First-principles data

[r2SCAN] Ti3NbV2Bi2 [I4mm, No. 107]: density = 8.755 g/cm³, mean distance to the nearest neighbour = 2.787 Å, lattice constant a = 4.910 Å, lattice constant c = 11.90 Å, mean distance from Ti to its 14 nearest neighbours = 3.058 Å, mean distance from Nb to its 14 nearest neighbours = 3.061 Å
[r2SCAN] Al4PBiSb2 [R3m, No. 160]: density = 4.431 g/cm³, mean distance to the nearest neighbour = 2.571 Å, lattice constant a = 4.274 Å, lattice constant c = 42.03 Å, mean distance from the Al site to its first shell of neighbours = 2.619 Å
[PBEsol] Ba2Cu3Se5 [Cmmm, No. 65]: density = 5.445 g/cm³, mean distance to the nearest neighbour = 2.538 Å, lattice constant a = 4.826 Å, lattice constant b = 24.52 Å, lattice constant c = 4.434 Å, mean distance from the Se site to its first shell of neighbours = 2.404 Å
[r2SCAN] Be2PbSiP4 [I-4, No. 82]: density = 4.190 g/cm³, mean distance to the nearest neighbour = 2.240 Å, lattice constant a = 5.301 Å, lattice constant c = 10.64 Å, mean distance from the Pb site to its 4 nearest neighbours = 2.568 Å
[r2SCAN] HfRu2B2 [I4/mmm]: density = 11.11 g/cm³, mean distance to the nearest neighbour = 2.204 Å, lattice constant a = 3.737 Å, lattice constant c = 8.609 Å, mean distance from the Ru site to its 4 nearest neighbours = 2.227 Å
[r2SCAN] VP (vanadium phosphide) [I41md, No. 109]: density = 5.163 g/cm³, mean distance to the nearest neighbour = 2.376 Å, lattice constant a = 3.154 Å, lattice constant c = 10.59 Å, mean distance from the V site to its 6 nearest neighbours = 2.388 Å; vs experiment: VP (hexagonal, P63/mmc): density 4.7 g/cm³
[r2SCAN] Mn2Fe2N [P4/mmm, No. 123]: density = 6.670 g/cm³, mean distance to the nearest neighbour = 2.099 Å, mean distance from Mn to its 2 nearest neighbours = 1.951 Å, mean distance from Fe to its 2 nearest neighbours = 2.334 Å
[r2SCAN+rVV10] Ag2WS4 (silver tungsten sulfide) [I-42m, No. 121]: density = 5.226 g/cm³, mean distance to the nearest neighbour = 2.318 Å, lattice constant a = 5.911 Å, lattice constant c = 9.601 Å, mean distance from Ag to its 4 nearest neighbours = 2.520 Å
[r2SCAN] Hf2VAu [P4/mmm]: density = 13.64 g/cm³, mean distance to the nearest neighbour = 2.850 Å, lattice constant a = 3.283 Å, lattice constant c = 6.833 Å, mean distance from the Hf site to its 14 nearest neighbours = 3.074 Å
[r2SCAN] AgIrCu [P4/nmm, No. 129]: density = 14.11 g/cm³, mean distance to the nearest neighbour = 2.605 Å, lattice constant a = 2.704 Å, lattice constant c = 11.71 Å, mean distance from the Ag site to its 12 nearest neighbours = 2.844 Å
[r2SCAN] Ba2TiPtO6 [Fm-3m, No. 225]: density = 7.875 g/cm³, mean distance to the nearest neighbour = 2.156 Å, lattice constant a = 8.029 Å, mean distance from the Ti site to its 6 nearest neighbours = 1.977 Å
[r2SCAN] ScPdSi [P-62m]: density = 6.076 g/cm³, mean distance to the nearest neighbour = 2.607 Å, lattice constant a = 6.572 Å, lattice constant c = 3.934 Å, mean distance from the Sc site to its 11 nearest neighbours = 2.931 Å